Calculated properties

formula; space group; case; theory; remark; substitution energy E_sub [eV]
delafossite cuprous aluminate; R-3m, No. 166; cobalt at the copper position, 1 in 16; AM05; doubtful: it includes the strain energy of another functional's geometry; 1.34
C2 N3 Ti4 V1; R3m, No. 160; tin at the titanium position (site 1 of 4), 1 in 16; SCAN+rVV10; doubtful: it includes the strain energy of another functional's geometry; 7.11